According to r²SCAN+rVV10, hexagonal Ca(SH)Br [P63mc] has a cell volume per atom of 24.3 Å³ per atom.

According to r²SCAN+U, triclinic GdWO4Br [P-1] has a bulk modulus B0 of 46 GPa.